DFT results

At the scalar-relativistic r²SCAN level, an isolated pair of neutral Ga and Lu atoms (lowest electronic state found, relative to the separate atoms) (remark: not checked against measurements) shows a two-body interaction energy at 2.4 Å separation of -1.442 eV.

At the scalar-relativistic MP2 level, the isolated neutral Kr–Sn diatomic system (lowest-energy state found, with respect to the isolated atoms) (remark: not checked against measurements) shows a two-body interaction energy at 0.9 Å separation of 343.9 eV, a two-body interaction energy at 1 Å separation of 219.3 eV, a two-body interaction energy at 1.1 Å separation of 144.8 eV, a two-body interaction energy at 1.2 Å separation of 98.24 eV, a two-body interaction energy at 1.3 Å separation of 67.75 eV and a two-body interaction energy at 1.4 Å separation of 47.09 eV.

At the scalar-relativistic PBE0 level, the isolated neutral Co–Rb diatomic system (lowest-energy state found, with respect to the isolated atoms) (remark: not checked against measurements) shows a two-body interaction energy at 2 Å separation of 1.099 eV, a two-body interaction energy at 2.2 Å separation of 0.169 eV and a two-body interaction energy at 2.4 Å separation of -0.394 eV.

At the scalar-relativistic PBE0 level, an isolated pair of neutral P and Y atoms (lowest electronic state found, relative to the separate atoms) (remark: not checked against measurements) shows a two-body interaction energy at 1.1 Å separation of 76.06 eV, a two-body interaction energy at 1.2 Å separation of 49.12 eV, a two-body interaction energy at 1.3 Å separation of 31.78 eV, a two-body interaction energy at 1.4 Å separation of 20.39 eV, a two-body interaction energy at 1.5 Å separation of 12.68 eV and a two-body interaction energy at 1.6 Å separation of 7.367 eV.

At the scalar-relativistic Hartree-Fock level, an isolated pair of neutral Cs and Re atoms (lowest electronic state found, relative to the separate atoms) (remark: not checked against measurements) shows a two-body interaction energy at 0.4 Å separation of 8712.3 eV, a two-body interaction energy at 0.45 Å separation of 6042.9 eV, a two-body interaction energy at 0.5 Å separation of 4344.5 eV, a two-body interaction energy at 0.6 Å separation of 2414.8 eV, a two-body interaction energy at 0.7 Å separation of 1400.0 eV and a two-body interaction energy at 0.8 Å separation of 838.3 eV.

According to scalar-relativistic MP2, an isolated pair of neutral He and Ca atoms (lowest electronic state found, relative to the separate atoms) (remark: not checked against measurements) has a two-body interaction energy at 2 Å separation of 0.843 eV, a two-body interaction energy at 2.2 Å separation of 0.598 eV, a two-body interaction energy at 2.4 Å separation of 0.440 eV, a two-body interaction energy at 2.6 Å separation of 0.322 eV, a two-body interaction energy at 2.8 Å separation of 0.231 eV and a two-body interaction energy at 3 Å separation of 0.162 eV.

At the scalar-relativistic r²SCAN level, the isolated neutral Ti–La diatomic system (lowest-energy state found, with respect to the isolated atoms) (remark: not checked against measurements; r2SCAN's free Ti atom has a configuration that isn't the lowest in CCSD(T); r2SCAN's free La atom has a configuration that isn't the lowest in CCSD(T)) shows a two-body interaction energy at 1 Å separation of 159.3 eV, a two-body interaction energy at 1.1 Å separation of 101.8 eV, a two-body interaction energy at 1.2 Å separation of 66.54 eV, a two-body interaction energy at 1.3 Å separation of 43.16 eV, a two-body interaction energy at 1.4 Å separation of 27.46 eV and a two-body interaction energy at 1.5 Å separation of 17.02 eV.

At the scalar-relativistic CCSD(T) level, the isolated neutral He–Ba diatomic system (lowest-energy state found, with respect to the isolated atoms) (remark: not checked against measurements) shows a two-body interaction energy at 0.1 Å separation of 7462.0 eV, a two-body interaction energy at 0.125 Å separation of 5175.1 eV, a two-body interaction energy at 0.15 Å separation of 3796.7 eV, a two-body interaction energy at 0.2 Å separation of 2263.2 eV, a two-body interaction energy at 0.25 Å separation of 1444.3 eV and a two-body interaction energy at 0.3 Å separation of 964.9 eV.